Calculated properties

Calculations on CaCu5-type YCu₅ (space group P6/mmm) (r2SCAN structure) with r²SCAN+SOC yield a ballistic conductance per area (across the (0001) plane) of 0.972 ×10¹⁵ S/m², a ballistic conductance per area (across the (10-10) plane) of 0.590 ×10¹⁵ S/m², a ballistic conductance per area (across the (11-20) plane) of 0.622 ×10¹⁵ S/m² and a ballistic conductance per area (across the (10-11) plane) of 0.880 ×10¹⁵ S/m². With LAK, we obtain for B2 TiBe (r2SCAN structure) a ballistic conductance per area (across the (001) plane) of 0.254 ×10¹⁵ S/m², a ballistic conductance per area (across the (110) plane) of 0.255 ×10¹⁵ S/m² and a ballistic conductance per area (across the (111) plane) of 0.256 ×10¹⁵ S/m². With r²SCAN+SOC, we obtain for YRh₃B₂ (space group P6/mmm) (r2SCAN structure) a ballistic conductance per area (across the (0001) plane) of 0.974 ×10¹⁵ S/m², a ballistic conductance per area (across the (10-10) plane) of 0.332 ×10¹⁵ S/m², a ballistic conductance per area (across the (11-20) plane) of 0.335 ×10¹⁵ S/m² and a ballistic conductance per area (across the (10-11) plane) of 0.831 ×10¹⁵ S/m². With HSE06, we obtain for NbPdSi (space group Pnma) (r2SCAN structure, axes b < a < c) a ballistic conductance per area (across the (111) plane) of 0.376 ×10¹⁵ S/m². Calculations on La₂Ir₇ (space group R3̄m) (r2SCAN structure) with HSE06 yield a ballistic conductance per area (across the (0001) plane) of 0.324 ×10¹⁵ S/m², a ballistic conductance per area (across the (10-10) plane) of 0.493 ×10¹⁵ S/m², a ballistic conductance per area (across the (11-20) plane) of 0.504 ×10¹⁵ S/m² and a ballistic conductance per area (across the (10-11) plane) of 0.492 ×10¹⁵ S/m². Calculations on TiRuSi (space group Ima2) (r2SCAN structure, axes c < a < b) with HSE06 yield a ballistic conductance per area (across the (001) plane) of 0.134 ×10¹⁵ S/m², a ballistic conductance per area (across the (100) plane) of 0.250 ×10¹⁵ S/m², a ballistic conductance per area (across the (010) plane) of 0.0986 ×10¹⁵ S/m², a ballistic conductance per area (across the (110) plane) of 0.231 ×10¹⁵ S/m², a ballistic conductance per area (across the (101) plane) of 0.203 ×10¹⁵ S/m² and a ballistic conductance per area (across the (011) plane) of 0.135 ×10¹⁵ S/m². With LAK, we obtain for Hf₂Be₁₇ (space group R3̄m) (r2SCAN structure) a ballistic conductance per area (across the (0001) plane) of 0.397 ×10¹⁵ S/m², a ballistic conductance per area (across the (10-10) plane) of 0.413 ×10¹⁵ S/m², a ballistic conductance per area (across the (11-20) plane) of 0.404 ×10¹⁵ S/m² and a ballistic conductance per area (across the (10-11) plane) of 0.412 ×10¹⁵ S/m². With HSE06, we obtain for stumpflite (PtSb) (r2SCAN structure) a ballistic conductance per area (across the (0001) plane) of 0.704 ×10¹⁵ S/m², a ballistic conductance per area (across the (10-10) plane) of 0.675 ×10¹⁵ S/m², a ballistic conductance per area (across the (11-20) plane) of 0.685 ×10¹⁵ S/m² and a ballistic conductance per area (across the (10-11) plane) of 0.671 ×10¹⁵ S/m². With r²SCAN+SOC, we obtain for Y₂Ni₃Si₅ (space group Ibam) (r2SCAN structure, axes c < a < b) a ballistic conductance per area (across the (001) plane) of 0.353 ×10¹⁵ S/m², a ballistic conductance per area (across the (100) plane) of 0.243 ×10¹⁵ S/m², a ballistic conductance per area (across the (010) plane) of 0.319 ×10¹⁵ S/m², a ballistic conductance per area (across the (110) plane) of 0.280 ×10¹⁵ S/m², a ballistic conductance per area (across the (101) plane) of 0.326 ×10¹⁵ S/m² and a ballistic conductance per area (across the (011) plane) of 0.353 ×10¹⁵ S/m². Calculations on D0a Cu₃Al (with the a axis shorter than b) with RPBE (remark: not checked against measurements) yield a ballistic conductance per area (across the (001) plane) of 0.929 ×10¹⁵ S/m², a ballistic conductance per area (across the (100) plane) of 1.01 ×10¹⁵ S/m², a ballistic conductance per area (across the (010) plane) of 0.948 ×10¹⁵ S/m², a ballistic conductance per area (across the (110) plane) of 0.983 ×10¹⁵ S/m², a ballistic conductance per area (across the (101) plane) of 0.997 ×10¹⁵ S/m² and a ballistic conductance per area (across the (011) plane) of 0.961 ×10¹⁵ S/m². Calculations on ZrSi2-type LuGe₂ with r2SCAN (remark: not checked against measurements) yield a ballistic conductance per area (across the (001) plane) of 0.718 ×10¹⁵ S/m², a ballistic conductance per area (across the (100) plane) of 0.612 ×10¹⁵ S/m², a ballistic conductance per area (across the (010) plane) of 0.389 ×10¹⁵ S/m², a ballistic conductance per area (across the (110) plane) of 0.604 ×10¹⁵ S/m², a ballistic conductance per area (across the (101) plane) of 0.641 ×10¹⁵ S/m² and a ballistic conductance per area (across the (011) plane) of 0.708 ×10¹⁵ S/m². Calculations on LuSi (lutetium monosilicide) (space group Cmcm) (r2SCAN structure, axes c < a < b) with PBEsol yield a ballistic conductance per area (across the (001) plane) of 0.774 ×10¹⁵ S/m², a ballistic conductance per area (across the (100) plane) of 0.238 ×10¹⁵ S/m², a ballistic conductance per area (across the (010) plane) of 0.312 ×10¹⁵ S/m², a ballistic conductance per area (across the (110) plane) of 0.253 ×10¹⁵ S/m², a ballistic conductance per area (across the (101) plane) of 0.598 ×10¹⁵ S/m² and a ballistic conductance per area (across the (011) plane) of 0.731 ×10¹⁵ S/m². With LAK, we obtain for CsCl-type LiAg (space group Pm-3m) (r2SCAN structure) a ballistic conductance per area (across the (001) plane) of 0.787 ×10¹⁵ S/m², a ballistic conductance per area (across the (110) plane) of 0.759 ×10¹⁵ S/m² and a ballistic conductance per area (across the (111) plane) of 0.821 ×10¹⁵ S/m². Calculations on NbPd₂ (space group Immm) (r2SCAN structure, axes a < b < c) with PBEsol yield a ballistic conductance per area (across the (111) plane) of 1.02 ×10¹⁵ S/m². Calculations on Na₂CdSn (space group P6₃/mmc) (r2SCAN structure) with r2SCAN (remark: its Fermi surface is small, so slight doping could change this greatly) yield a ballistic conductance per area (across the (0001) plane) of 0.0123 ×10¹⁵ S/m², a ballistic conductance per area (across the (10-10) plane) of 0.0351 ×10¹⁵ S/m², a ballistic conductance per area (across the (11-20) plane) of 0.0350 ×10¹⁵ S/m² and a ballistic conductance per area (across the (10-11) plane) of 0.0329 ×10¹⁵ S/m². With PBEsol, we obtain for Sr₄Bi₃ (space group I4̄3d) (r2SCAN structure) (remark: without dispersion, so weakly bound layers or chains may lie too far apart) a ballistic conductance per area (across the (001) plane) of 0.185 ×10¹⁵ S/m², a ballistic conductance per area (across the (110) plane) of 0.180 ×10¹⁵ S/m² and a ballistic conductance per area (across the (111) plane) of 0.176 ×10¹⁵ S/m². With PBEsol, we obtain for NiGe₂ (nickel digermanide) (space group Cmce) (r2SCAN structure, axes c < b < a) a ballistic conductance per area (across the (001) plane) of 0.657 ×10¹⁵ S/m², a ballistic conductance per area (across the (100) plane) of 0.392 ×10¹⁵ S/m², a ballistic conductance per area (across the (010) plane) of 0.654 ×10¹⁵ S/m², a ballistic conductance per area (across the (110) plane) of 0.630 ×10¹⁵ S/m², a ballistic conductance per area (across the (101) plane) of 0.637 ×10¹⁵ S/m² and a ballistic conductance per area (across the (011) plane) of 0.691 ×10¹⁵ S/m². With HSE06, we obtain for shandite-type Ni3Sn2S2 (space group R-3m) (r2SCAN structure) a ballistic conductance per area (across the (0001) plane) of 0.367 ×10¹⁵ S/m², a ballistic conductance per area (across the (10-10) plane) of 0.512 ×10¹⁵ S/m², a ballistic conductance per area (across the (11-20) plane) of 0.509 ×10¹⁵ S/m² and a ballistic conductance per area (across the (10-11) plane) of 0.494 ×10¹⁵ S/m². Calculations on W₂N (ditungsten nitride) (space group I4₁/amd) with PBEsol (remark: not checked against measurements; the lattice has imaginary phonons at 295 K in one or more functionals) yield a ballistic conductance per area (across the (001) plane) of 0.820 ×10¹⁵ S/m², a ballistic conductance per area (across the (100) plane) of 0.944 ×10¹⁵ S/m², a ballistic conductance per area (across the (110) plane) of 0.938 ×10¹⁵ S/m², a ballistic conductance per area (across the (101) plane) of 0.938 ×10¹⁵ S/m², a ballistic conductance per area (across the (111) plane) of 0.940 ×10¹⁵ S/m² and a ballistic conductance per area (mean over all planes) of 0.922 ×10¹⁵ S/m². With LAK, we obtain for LuPtSi (space group Pnma) (r2SCAN structure, axes b < a < c) a ballistic conductance per area (across the (001) plane) of 0.324 ×10¹⁵ S/m², a ballistic conductance per area (across the (100) plane) of 0.367 ×10¹⁵ S/m², a ballistic conductance per area (across the (010) plane) of 0.597 ×10¹⁵ S/m², a ballistic conductance per area (across the (110) plane) of 0.535 ×10¹⁵ S/m², a ballistic conductance per area (across the (101) plane) of 0.347 ×10¹⁵ S/m² and a ballistic conductance per area (across the (011) plane) of 0.549 ×10¹⁵ S/m². Calculations on BaPdAs₂ (space group Cmcm) (r2SCAN structure, axes c < a < b) with HSE06 yield a ballistic conductance per area (across the (001) plane) of 0.393 ×10¹⁵ S/m², a ballistic conductance per area (across the (100) plane) of 0.322 ×10¹⁵ S/m², a ballistic conductance per area (across the (010) plane) of 0.146 ×10¹⁵ S/m², a ballistic conductance per area (across the (110) plane) of 0.315 ×10¹⁵ S/m², a ballistic conductance per area (across the (101) plane) of 0.386 ×10¹⁵ S/m² and a ballistic conductance per area (across the (011) plane) of 0.385 ×10¹⁵ S/m². Calculations on BaPd₂As₂ (space group I4/mmm) (r2SCAN structure) with r2SCAN yield a ballistic conductance per area (across the (001) plane) of 0.198 ×10¹⁵ S/m², a ballistic conductance per area (across the (100) plane) of 0.436 ×10¹⁵ S/m², a ballistic conductance per area (across the (110) plane) of 0.476 ×10¹⁵ S/m², a ballistic conductance per area (across the (101) plane) of 0.434 ×10¹⁵ S/m² and a ballistic conductance per area (across the (111) plane) of 0.474 ×10¹⁵ S/m². Calculations on MoRhP (space group Pnma) (r2SCAN structure, axes b < a < c) with r²SCAN+SOC yield a ballistic conductance per area (across the (001) plane) of 0.189 ×10¹⁵ S/m², a ballistic conductance per area (across the (100) plane) of 0.232 ×10¹⁵ S/m², a ballistic conductance per area (across the (010) plane) of 0.364 ×10¹⁵ S/m², a ballistic conductance per area (across the (110) plane) of 0.326 ×10¹⁵ S/m², a ballistic conductance per area (across the (101) plane) of 0.223 ×10¹⁵ S/m² and a ballistic conductance per area (across the (011) plane) of 0.332 ×10¹⁵ S/m². Calculations on Mg₄Rh₇P₆ (space group Im3̄m) (r2SCAN structure) with r2SCAN yield a ballistic conductance per area (across the (001) plane) of 0.234 ×10¹⁵ S/m², a ballistic conductance per area (across the (110) plane) of 0.249 ×10¹⁵ S/m² and a ballistic conductance per area (across the (111) plane) of 0.258 ×10¹⁵ S/m².